DFT results

According to rVV10, a neutral Mo vacancy defect (site 2 of 2) in Mo2VSe6 [Cm, no. 8] (27-atom cell, from the pure elements) has a ΔE_f of 3.85 eV. At the PET-MAD-S 1.6 (machine-learned potential) level, a neutral Al-on-I antisite (next to 1 I and 4 La) in La3Al2I2 [P-1, no. 2] (28-atom cell, from the pure elements) shows a ΔE_f of 3.99 eV. According to r2SCAN, a neutral Cu vacancy defect in Ba2IrCu [R3m, no. 160] (28-atom cell, from the pure elements) has a ΔE_f of 0.83 eV. According to PET-OMat-S (machine-learned potential), a neutral Mo vacancy defect (next to 2 Ti) in TiMo5Ge2 [P-4m2, no. 115] (32-atom cell, from the pure elements) has a ΔE_f of 1.69 eV. According to PBEsol, neutral Li at an interstitial site in CsLaIn2Br6 [R3, no. 146] (40-atom cell, from the pure elements) has a ΔE_f of 0.24 eV. At the r2SCAN+SOC level, a neutral native Zr interstitial in Zr4CO [Pnc2, no. 30] (24-atom cell, from the pure elements) (remark: doubtful: it includes the strain energy of another functional's geometry) shows a ΔE_f of 5.14 eV. At the optB88-vdW level, a neutral Ag vacancy defect in ScAgZrS4 [Imma, no. 74] (28-atom cell, from the pure elements) (remark: doubtful: it includes the strain energy of another functional's geometry) shows a ΔE_f of 1.03 eV. According to r2SCAN+D3(BJ)-ATM, neutral Cu at an interstitial site in ordered Hg0.125Zn0.875S0.5Te0.5 [P3m1, no. 156] (48-atom cell, from the pure elements) has a ΔE_f of 1.20 eV.